PET-OMat-S (machine-learned potential) run on BaSrMg2Bi4 in I4mm, Pb substitutional on Bi (site 2 of 3), site fraction 1/20 finished: ΔE_sub = 0.76 eV
r2SCAN+SOC run on ε-FeSi-type nickel monosilicide, Cu substitutional on Si, site fraction 1/16 finished: average DOS within approximately ±0.4 eV of the Fermi level = 0.286 states/eV per atom
r²SCAN run on CdInSbSe in R3m, Al substitutional on Cd, site fraction 1/7 finished: calculated ε(lowest unoccupied) − ε(highest occupied) = 0.000 eV
r²SCAN run on Al4Zr2TiO12 in R-3 (remark: doubtful) finished: average electron effective mass = 3.95 m_e
PBEsol run on (001) TiTa2Ge6 surface in C222, 20.2 Å slab finished: average DOS within approximately ±0.2 eV of the Fermi level = 0.581 states/eV per atom
HSEsol run on (10-10) Ti3W3Al2 surface in R32, 6.1 Å slab finished: calculated energy gap = 0.00 eV
r2SCAN-L run on (110) ordered TiIn0.5Ga0.5 surface in P4/mmm, 4.1 Å slab finished: calculated energy gap = 0.00 eV
r2SCAN+D3(BJ)-ATM run on YSc5N6 in P4/mmm, neutral Sc vacancy (site 2 of 3), 48-atom cell (remark: doubtful: the moment doesn't fit the electron count, so bands are partly filled on this k-mesh) finished: total spin magnetic moment of the cell = 1.341 μB, highest spin moment of any atom = 0.229 μB
PET-MAD-S 1.6 (machine-learned potential) run on stannite Cu2ZnSiTe4, Ag substitutional on Si, site fraction 1/5 finished: ΔE_sub = 0.55 eV
optB88-vdW run on ordered LaGa0.5Al2.5 in Amm2 (remark: doubtful: it includes the strain energy of another functional's geometry) finished: E_form = -0.51 eV/atom
MACE-MPA-0 (machine-learned potential) run on A15 V3Pd, Co substitutional on vanadium, site fraction 1/24 finished: ΔE_sub = 0.32 eV
HSE06 run on La2Cr2CSi2 in I4/mmm, Sb substitutional on Si, 10% Sb doping finished: average DOS within approximately ±0.4 eV of the Fermi level = 0.408 states/eV per atom
HSE06+D3 run on ScBr2I in C2/m finished: mean layer spacing = 6.707 Å
SevenNet-0 (machine-learned potential) run on BaPt2In in R-3m finished: average volume per atom = 26.1 Å^3/atom
r²SCAN run on Li2PtO3 (lithium platinate) in C2/m, Mg substitutional on Li (site 1 of 3), site fraction 1/12 finished: lattice parameter a = 5.217 Å, lattice constant b = 9.053 Å, cell parameter along the c axis = 5.092 Å, average bond length at the dopant site (6 nearest neighbors) = 2.101 Å, ΔV_atom/V_atom = 1.425 %
HISS run on Na2MnSiSe4 in P-4, neutral Si-on-Mn antisite (site 2 of 2), 32-atom cell finished: calculated max. energy gap near EF = 1.986 eV, calculated ε(lowest unoccupied) − ε(highest occupied) = 1.986 eV, total spin magnetic moment of the cell = 5 μB, highest spin moment of any atom = 4.556 μB